{"compound": "a single C adatom on Co(0001)", "method": "RPBE", "nearest-neighbor Co distance at the lowest-energy site [Å]": 1.79, "adatom height at the lowest-energy site, relative to the outermost atom of the clean surface [Å]": 0.99, "Bader charge at the lowest-energy site [e]": -0.69, "unsigned Hirshfeld spin moment of the adatom in its ground-state adsorption site [Bohr magnetons]": 0.14, "energy cost of moving from the fcc to the hcp hollow [eV]": -0.235}